scalar-relativistic r2SCAN run on isolated neutral Ne–Kr atom pair, best candidate found for the electronic ground state finished: ε_HOMO(R = 0.15 Å) = -4.19 eV, ε_HOMO(R = 0.2 Å) = -4.07 eV, ε_HOMO(R = 0.25 Å) = -4.07 eV, ε_HOMO(R = 0.3 Å) = -3.24 eV, ε_HOMO(R = 0.35 Å) = -3.94 eV, ε_HOMO(R = 0.4 Å) = -4.22 eV
harmonic transition-state theory on r2SCAN+rVV10//rev-vdW-DF2 run on elementary step CH2C(O)O* + * → CHC(O)O* + H* on Mo(321) (remark: the same calculation in rev-vdW-DF2 missed its lab check on barriers) finished: log₁₀ of the forward rate constant kf (s⁻¹) at 200 °C = 7.8, log₁₀ of the forward rate constant kf (s⁻¹) at 300 °C = 8.7, log₁₀ of the forward rate constant kf (s⁻¹) at 400 °C = 9.4, base-10 logarithm of the per-site reverse rate constant in s⁻¹ at 300 °C and unit coverages = 3.4
HSE06-D3(BJ)//r2SCAN+rVV10 run on Cu2O(100) with 5.6 bridging OH per 100 Å² (model for the native oxide on copper), reaction O-[C6H11]* + Hf(NMe2)4 → O-Hf(NMe2)3* + [C6H11]NMe2 (Hf(NMe2)4 = tetrakis(dimethylamido)hafnium) at a full inhibitor layer of 3-hexyne (bound by hexyne + H* → C6H11*; 2.8 per nm²), less one molecule per cell,, in-plane cell area 1.43 nm² (remark: not checked against measurements; other bonds change too; the separated products may be too high) finished: net reaction energy with reactants and products at infinite separation = 0.96 eV
rev-vdW-DF2 on r2SCAN+rVV10 geometries run on one Re atom on free-standing graphene with a V1 defect (single C vacancy) (remark: not checked against measurements; assumes that the spin changes freely; leaving the opening costs more) finished: Eb for penetration through the sheet, from the landing site = 3.82 eV
PBEsol on r2SCAN+rVV10 geometries run on substrate-free Hf0.5Zr0.5O2 film 6 cation layers thick, cut parallel to the (010) plane of the antipolar Pbca crystal, indexed with a = 10.0 Å, b = 5.2 Å, c = 5.1 Å, alternating Hf/Zr layers, coverage of 2 H2O per 51 Å² surface cell on each side (remark: not checked against measurements) finished: ΔE vs. bulk m-phase (P21/c) and free H2O at 0 K = 141.0 meV per cation, E(parent bulk) − E(monoclinic P21/c bulk) = 40.9 meV per cation
r2SCAN+rVV10 run on amorphous SiO2 with a surface OH density of 4.1 nm⁻², band of the antisymmetric C-H stretch of CH3 bonded to N (4 modes per cell) at the reacting site after the step O-H* + O-Hf(NEtMe)3* → (O)2Hf(NEtMe)2* + HNEtMe (earlier: Hf(NEtMe)4 binds at O-H and loses NEtMe as HNEtMe), 1.5 nm² per periodic cell (remark: such values missed their lab check in r2SCAN+rVV10; one small patch, and a learned potential made the glass; the product may have lower forms) finished: ω_harm (intensity-weighted mean) = 3011 1/cm, anharmonic wavenumber ν̃_anh (Morse approximation) = 2877 1/cm, harmonic wavenumber with deuterium substituted for hydrogen = 2228 1/cm
PBE0-D3(BJ)/SMD//B3LYP-D4 run on aqueous cleavage of the Si-F bond of Si(OSiH3)3-F (a cluster model of fluorinated SiO2) by water, extra explicit H2O: 3, medium: pure water, mechanism: associative (remark: this method missed its lab check) finished: Gibbs energy of the fourth transition state relative to the separated reactants (Si-F breaks and 2 H transfers, 25 °C) = 65.5 kJ/mol, Gibbs free energy change from the separated reactants to the product complex at 25 °C = 26.8 kJ/mol
optB88-vdW//rev-vdW-DF2 run on RhO(EtCp) adsorbed on Rh(211) (remark: the same calculation in rev-vdW-DF2 missed its lab check; a bond is so stretched that an adsorbate may be little more than its pieces) finished: reaction energy to form it from solid rhodium and gaseous CH4, H2O and H2 = 4.79 eV
r2SCAN + T-matrix and Boltzmann transport run on 2H-aluminum nitride, point defect Pd_{Al}, 1×10^20 uncharged defects per cm³, each with 3 unpaired electrons, mean over directions (remark: this method missed its lab check; leaves out scattering by the defect's spin or reorientation) finished: lattice thermal conductivity at 300 K with defect scattering from the mass difference only = 149 W/(m K), κ_lat at 300 K with the defect modeled as a pure force-constant perturbation = 196 W/(m K)
r2SCAN run on Ta substituting for Al at the Σ3 (112)[1-10] symmetric tilt grain boundary in CsCl-type RuAl, 1.15 solute atoms per nm² finished: minimum Ta-Ru distance = 2.59 Å, minimum Ta-Al distance = 3.02 Å, Q_Bader of solute Ta = 1.37 e, solute-induced expansion normal to the boundary (relative to the clean boundary) = 0.04 Å
r2SCAN+rVV10 run on polar orthorhombic (Pca21) Hf0.5Zr0.5O2 with W on 12.5% of the cation sites and compensating vacancies on 6.25% of the cation sites, stress-free, one quasi-random Zr14Hf12W4O64 cell, uniform polarization reversal with the polar and spacer layers swapping roles (remark: the polar phase is strongly distorted) finished: volume per cation at the transition state = 33.86 Å³, theoretical bandgap (at the transition state) = 2.95 eV
RPBE on rescaled r2SCAN geometries run on ZrN in Fm-3m, free-standing 1.15 nm thick (100) film, 5 atomic layers, 300 K, current along [001] (remark: not checked against measurements) finished: width-normalized ballistic conductance at ΔEF = -0.2 eV = 13.5 G₀/nm, width-normalized ballistic conductance at ΔEF = -0.1 eV = 14.1 G₀/nm, width-normalized ballistic conductance at ΔEF = +0.1 eV = 14.2 G₀/nm, width-normalized ballistic conductance at ΔEF = +0.2 eV = 14.1 G₀/nm
ωB97M-V/SMD//B3LYP-D4 run on the transition state in the aqueous cleavage of the Zr-N bond of Zr(OH)3-NH2 (a cluster model of the oxidised surface of a nitride of Zr) by OH⁻, 3 further explicit waters, etchant at 1 mol/L, hydrolysis; at this point: Zr-N breaks finished: bond order (Wiberg) of the Zr–N linkage to the departing fragment = 0.09, net atomic charge of the zirconium centre from intrinsic atomic orbitals = 1.70 e, IAO-derived partial atomic charge on the N being displaced = -0.85 e
r2SCAN run on monoclinic HfO2 in P21/c, Ti on Hf's site next to interstitial O, charge +2, C1 symmetry, atom: the defect's O, with 2 O, 1 Ti and 1 Hf as neighbours finished: maximum eigenvalue of the atom's 3×3 on-site Hessian block (all other atoms frozen) = 23.9 eV/Å², second-largest eigenvalue of the single-atom Hessian (all other atoms frozen) = 15.0 eV/Å², minimum principal value of the onsite force-constant tensor Φii (all other atoms clamped) = 5.31 eV/Å²
CCSD(T)-corrected RPA+rSE//r2SCAN+rVV10 run on HF on OH/H-terminated Si(100)-(2×1), one of each per dimer, with the OH groups all on one side of the dimer row, adsorbed as the whole molecule, 0.85 per square nanometre (remark: not checked against measurements) finished: adsorption energy (negative if bound) = -0.64 eV
HSE06 run on O vacancy in a stack of monoclinic HfO2(001) sandwiched between TaN(001) electrodes, d = 2.0 Å from the electrode's outermost plane, interface 1, 2 Hf + 1 Ta coordination, 7.5×10¹³ cm^-2 (remark: one site in one model; the defect moves or rebonds away from this site; only its sign was checked against measurements) finished: Δφbn (positive if EWF rises) = 0.06 eV
LDA run on w-Al0.83Sc0.17N:Gd with Gd at 16.7% of cation sites, unstressed, one Al32Sc8Gd8N48 SQS, uniform polarity inversion across the flat-layer hexagonal state (remark: the same calculation in r2SCAN+rVV10 missed its lab check; real films switch at far lower fields) finished: intrinsic coercive field for forward switching, from the steepest slope of the energy path = 16.1 MV/cm, intrinsic Ec from the steepest slope of the path (backward) = 18.8 MV/cm
r2SCAN run on InGaZnO4 (IGZO) in P2/m, no. 10, (Si_{Ga}–Mg_{Zn}) defect complex, row-ordered Ga/Zn, charge state +1 finished: O Bader charge (one atom, 0.8 Å from the defect center) = -1.57 e, O Bader charge (one atom, 2.3 Å from the defect center) = -1.49 e, O Bader charge (one atom, 2.4 Å from the defect center) = -1.49 e, O Bader charge (one atom, 2.5 Å from the defect center) = -1.34 e, O Bader charge (one atom, 2.6 Å from the defect center) = -1.37 e, O Bader charge (one atom, 2.8 Å from the defect center) = -1.34 e
r2SCAN run on substitutional Ti on Si sites at the (112)[1-10] symmetric tilt grain boundary of C11b-WSi2, solute at the Si site with the most free volume, 1 atom per 0.82 nm² (remark: not checked against measurements) finished: energy of the segregated solute minus that of the solute on a substitutional site in bulk WSi2 = -0.37 eV
LAK + Boltzmann transport with a constant mean free path run on YRh3C in Pm-3m, no. 221, r2SCAN-relaxed structure (remark: the same calculation in r2SCAN missed its lab check; the mean Hall coefficient's sign depends on the scattering that is assumed) finished: ordinary RH (295 K, B → 0) = -10.0 ×10⁻¹⁰ m³/C
r2SCAN on HSE06 geometries run on 4H-SiC in P63mc, Ni on Si's site, 4H polytype, charge -2, spin 1, on the hexagonal site of Si, about C3v symmetry, nucleus: Si with 4 C at 1.82 to 1.91 Å, 3.1 Å from the atom with the most spin, mean of 3 alike finished: site spin magnetisation (Voronoi-cell integration) = 0.001 electrons
r2SCAN+rVV10 run on pseudomorphic Hf on monolayer WSe2 (remark: this method missed its lab check on wetting) finished: wetting energy per atom for monolayer 1 (relative to unstrained bulk metal, negative if wetting is favorable) = 1.75 eV, energy per atom to add ML 2, referenced to strain-free bulk metal = -0.35 eV, energy per atom to add ML 3, referenced to strain-free bulk metal = 0.18 eV, change in surface free energy from the first ML at 0 K, with the metal chemical potential set to the bulk metal = 2.97 J/m^2, cohesive energy per atom of the first monolayer on the substrate, including film–substrate bonding, vs. free atoms (positive = bound) = 4.94 eV
r2SCAN ΔSCF on r2SCAN+rVV10 geometries run on clean (0001) surface of cobalt, C atom (in C6H5S; bonded to H and 2 C, and to Co of the surface; C-C 1.43 to 1.44 Å, C-surface Co 2.32 Å; one of 2 alike) of reacted PhSH (split into C6H5S (on Co) and H (on Co)), θ = 1.19 nm⁻² (remark: not checked against measurements; other products may be lower) finished: core-level C 1s binding-energy shift (relative to C bonded to H and 2 C in gaseous PhSH, 1.39 and 1.40 Å from its heavy neighbours, after adding the adsorbate-free surface's work function) = -0.60 eV, initial-state part of the C 1s shift (relative to C bonded to H and 2 C in gaseous PhSH, 1.39 and 1.40 Å from its heavy neighbours, after adding the adsorbate-free surface's work function) = 2.16 eV, final-state (screening) part of the C 1s shift (relative to C bonded to H and 2 C in gaseous PhSH, 1.39 and 1.40 Å from its heavy neighbours, after adding the adsorbate-free surface's work function) = -2.76 eV
r2SCAN run on Al-substituted polar orthorhombic HfO2 with Al on 6.25% of cation sites and 1.56% of the O sites vacant to compensate it, epitaxially strained to the (001) plane of the polar phase at 0% biaxial strain, in its own lowest-energy orientation, single Hf30Al2O63 SQS (remark: not checked against measurements) finished: pseudocubic lattice parameter, shortest axis = 5.010 Å, intermediate pseudocubic lattice constant = 5.047 Å, long-axis lattice parameter of the pseudocubic cell = 5.244 Å